Calculated properties

r2SCAN predicts that orthorhombic Sr2HfTe4 (space group Pbam) has a ΔHf of -1.51 eV/atom.
PBEsol+DMFT predicts that orthorhombic Ga2MnWO8 (space group Cmmm) has a long-time d-shell moment in the paramagnet (maximum over sites) of 2.967 Bohr magnetons and a max. d-shell μ_inst of 3.165 Bohr magnetons.
r2SCAN+SOC predicts that Sn at the Al position in tetragonal Rh3CuAl2 (space group P4/mmm) (substituted fraction x = 1/8) has a DOS near EF (about ±0.4 eV) of 0.484 states/eV per atom.
PBEsol gives monoclinic Sr2ZnNAs (space group P21/m) a mh* (harmonic average over directions) of 0.189 m_e, an arithmetic mean of the Voigt and Reuss shear moduli of 34.44 GPa, a Hill-averaged Young's modulus of 85.80 GPa, a Voigt-Reuss-Hill Poisson ratio ν_VRH of 0.246 and a speed of sound (longitudinal, polycrystalline) of 4.544 km s⁻¹.
r2SCAN predicts that Sb at the Cd position (next to 4 Te) in orthorhombic Cd4STe3 (space group Pmm2) (substituted fraction x = 1/16) (remark: doubtful) has a substitutional energy of 2.66 eV.
Experimentally, TaSi2 (P6222) has a work function of 4.71 eV (298 K). HSEsol gives the (11-20) facet of C40 TaSi2 (7.9 Å thick) an electron work function of 4.36 eV.
r2SCAN predicts that tetragonal Hf2FeCu (space group P4/mmm) has an incompressibility of 138 GPa.
EV93 predicts that the (11-20) facet of rhombohedral Ag2Cu5 (space group R-3m) (6.7 Å thick) has an electron work function of 3.65 eV.
r2SCAN gives monoclinic Cs2OsO2F4 (space group C2/m) (remark: doubtful) an electron effective mass m* of 4.31 m_e.
r2SCAN gives a neutral Zn vacancy (next to 8 Ag and 4 Zn) in Ag4Zn3 (space group I4/mmm) (35-atom cell, Zn-rich) (remark: doubtful) a defect formation enthalpy ΔHf of 0.49 eV.
PET-OMat-S+D3(BJ) (machine-learned potential) predicts that a neutral missing Hg atom in tetragonal K2HgSnSe4 (space group I-42m) (32-atom cell, μi = μi(pure element)) has a defect formation enthalpy ΔHf of 2.41 eV.
PET-MAD-S 1.6 (machine-learned potential) gives rhombohedral ScHfP2 (space group R-3m) a ΔHf of -1.55 eV/atom.